DFT results

compound	symmetry	case	method	remark	result
Nb3Ir	Pm-3n	-	r²SCAN	-	K0 234 GPa
Hf2TiO5	P-1	-	r2SCAN+U	-	atomic volume 12.2 Å3/atom
Co4Si3	Pnma	-	r²SCAN	-	largest atomic magnetic moment 1.14 Bohr magnetons; volume magnetization μ0M 0.47 T; magnitude of the spin polarization at the Fermi level 32 %; energy advantage of parallel spin alignment over the best alternative arrangement 26 meV per magnetic atom
Li3YMn2Zr2N6	Cm	(001) surface	r²SCAN	may be polar	surface formation energy 1.07 J/m2
YCo4Cu	P-6m2	-	r²SCAN	-	magnetic moment 0.98 Bohr magnetons per atom
MnFe3In4O12	P2_1/m	-	r2SCAN+U+rVV10	-	ΔEf -1.86 eV per atom
GeIrO3	Pm	-	r²SCAN	-	largest atomic magnetic moment 0.24 Bohr magnetons; volume magnetization μ0M 0.00 T; magnitude of the spin polarization at the Fermi level 0.00 %; energy advantage of parallel spin alignment over the best alternative arrangement -5 meV per magnetic atom
V2(CN2)N2	Cmc2_1	double counting: fixed, bands: r2scan, kelvin: 600	r2SCAN+DMFT at 600 K with a fixed double counting, paramagnetic	-	band gap of the paramagnetic state from DMFT 0.0 eV; largest long-lived local moment along one axis in paramagnetic DMFT 0.48 Bohr magnetons; maximum DMFT instantaneous local moment √⟨m_z²⟩ 1.68 Bohr magnetons